First-principles data

A (101)-oriented surface of Ti5AlSb2 (space group I4/mcm) (11.5 Å film) was studied in HISS, where its work function equals 3.82 eV.

A (110)-oriented surface of Mg5Hf3 (space group P4/mmm) (11.0 Å film) was studied in DFT (r2SCAN), where its average nearest-neighbor distance equals 3.084 Å, its distance between the top and bottom atomic planes of the slab equals 9.036 Å and its minimum atomic pair distance r_min equals 2.960 Å.

A (100)-oriented surface of LaRuFeP2 (space group I-4m2) (7.8 Å film) was studied in DFT (r2SCAN), where its average nearest-neighbor distance equals 2.368 Å, its distance between the top and bottom atomic planes of the slab equals 6.072 Å and its minimum atomic pair distance r_min equals 2.174 Å.

Within hybrid DFT (HSE06), a neutral vacant Al site (VAl) (site 1 of 2) in ordered Ga0.25Al0.75N (space group P-4m2) (32-atom cell, from the pure elements) (remark: doubtful: it includes the strain energy of another functional's geometry) is found to have a formation energy of 10.17 eV.

As substituting for S in BaIn2S2Se2 (space group Cccm) (1 in 8) was studied in DFT-PBEsol, where its total magnetic moment per cell equals 1 μ_B and its largest atomic spin magnetic moment equals 0.429 μ_B.

Within DFT (r2SCAN), NbMoO4 (space group I-4m2) is found to have a formation energy per atom of -2.34 eV per atom.

A (001)-oriented surface of CaAuZn2 (space group Cmcm) (10.2 Å film) was studied in DFT (LDA), where its work function equals 4.10 eV.

Within DFT-PBEsol, a (001)-oriented surface of TiNiSi-type YPdAl (3.8 Å film) is found to have an electronic density of states near the Fermi level (within about 0.2 eV) of 0.840 states/eV per atom.

Within hybrid DFT (HSE06), As on the Sn site (AsSn) in SnTe3 (space group P4/mmm) (1 in 8) (remark: doubtful: it includes the strain energy of another functional's geometry) is found to have an energy of substitution of 1.24 eV.

Within DFT-PBEsol, the (100) surface of FrLiZnPo2 (space group I-4m2) (6.8 Å film) is found to have an EA of 3.15 eV.

Within HSE03, a (11-20)-oriented surface of Zr2TiVN4 (space group R3m) (6.2 Å film) is found to have a theoretical bandgap energy of 0.00 eV.

In3Ga5C6 (space group Pm) was studied in PET-MAD-S 1.6 (machine-learned potential), where its average volume per atom equals 14.5 Å^3/atom.